Computed values

orthorhombic Hf2PdC (Cmcm, No. 63) | GGA-PBEsol | magnetic moment: 0.00 μ_B/atom
In3Se4 (R-3m), neutral In vacancy | r²SCAN+rVV10 | change in total supercell magnetisation on introducing a vacancy: 0.00 Bohr magnetons
Zn2AsBr (Pna21), (100) surface | r²SCAN+rVV10 | surface energy γ: 0.43 J/m²
(001)-oriented orthorhombic SrHfO3 surface (Pnma, No. 62) | r²SCAN+rVV10 | surface energy γ: 1.63 J/m²
rhombohedral Mg8Zn3O11 (R-3m, No. 166) | HSE | calculated smallest direct gap: 5.11 eV | volumetric mass density: 4.54 g/cm^3 | energy relative to competing phases: 35 meV/atom
(10-11)-oriented hexagonal MoP surface (P-6m2, No. 187) | RPBE (remark: on the Mo side of (10−11), next to Mo and P) | dissociative adsorption barrier of gas-phase N2 (RPBE): 1.68 eV | DFT-RPBE N2 dissociation barrier relative to the adsorbed molecule: 2.25 eV | RPBE transition-state energy for N2 dissociation: 1.68 eV | RPBE dissociative adsorption energy of N2 (adjacent fragments): -0.13 eV
monoclinic InSb3O6(PO4)2 (C2/m, No. 12) | r²SCAN+rVV10 | B_0: 80 GPa
(10-14)-oriented rhombohedral CaZrP2 surface (R-3m, No. 166), slab: large | RPBE | energy of fluorine adsorption with the revised Perdew–Burke–Ernzerhof (RPBE) functional: -0.70 eV
orthorhombic CoIr2 (Immm, No. 71), neutral Ir vacancy defect | r²SCAN | change in total supercell magnetisation on introducing a vacancy: 1.55 Bohr magnetons
tetragonal AgHg2BSe4 (I-4, No. 82), temperature: 300 | PET-OMAD, anharmonic (SCPH), on a structure that the potential relaxed and DFT didn't | lowest static mode wavenumber in the superlattice at 300 K from SCPH using a machine-learned force field: 18 1/cm | SCPH static frequency of the lowest cell-doubling phonon at 300 K with an MLIP: 19 1/cm | static frequency of the lowest-lying zone-centre optic mode, provided it is polar, at 300 K by SCPH with a machine-learning interatomic potential: 20 1/cm | SCPH anharmonicity parameter σ at T = 300 K with quantum nuclear motion, using a machine-learning interatomic potential: 0.33 | vibrational free energy at 300 K from SCPH with a machine-learned potential: -44.0 meV/atom | minimum T with no imaginary phonon modes (SCPH + MLIP): 0.0 K
(210)-oriented cubic BaPdGe surface (P213, No. 198) | r²SCAN | electron work function: 3.07 eV
EuHg7P16 (P-6m2) | r²SCAN+rVV10 | volume: 21.5 Å³/atom
monoclinic LiBa3LuSi2N6 (Cc, No. 9) | r²SCANh | formation energy from the elements: -1.23 eV per atom
trigonal Cs2La4Te5 (P-3m1, No. 164) | r²SCAN+rVV10 | volumetric mass density: 5.23 g/cm^3 | energy relative to competing phases: 45 meV/atom | crystal binding energy relative to isolated atoms: 4.46 eV per atom
orthorhombic Ca4Ti3O10 (Pbca, No. 61) | HSE | magnetic moment: 0.00 μ_B/atom
LiNdSe2 (R-3m) | r²SCAN+rVV10 | B_0: 43 GPa
cubic Hf2Co (Fd-3m, No. 227), compare: mixture | GGA-PBEsol | volume calculated with the PBEsol functional: 17.43 Å³/atom | E_f (PBEsol): -0.285 eV per atom
cubic Ca4CuB3N6 (Im-3m, No. 229) | r²SCAN+rVV10 | magnetic moment: 0.00 μ_B/atom
LiCu3ZnSi2S7 (Cc), (33-2) surface | r²SCAN (remark: perhaps lowered by a distortion) | surface energy γ: 0.52 J/m²
NaSi2N3 (Imm2), (110) surface | r²SCAN+rVV10 (remark: perhaps lowered by a distortion) | surface energy γ: 1.89 J/m²
rhombohedral B2SeS (R3m, No. 160) | HSE | calculated smallest direct gap: 4.31 eV | calculated band gap including spin-orbit coupling: 3.47 eV | volumetric mass density: 3.21 g/cm^3 | energy relative to competing phases: 48 meV/atom
monoclinic Ag2Ga2TeSe3 (C2, No. 5) | r²SCAN+rVV10 | hydrogenic donor ionization energy E_D: 11.0 meV | a_B* of a hydrogen-like donor: 59.9 Å | static dielectric constant for point-charge screening: 11.0
monoclinic ZrTi3O8 (P2/c, No. 13) | r²SCAN | magnetic moment: 0.00 μ_B/atom
CsAlGeO4 (P21) | r²SCAN | B_0: 46 GPa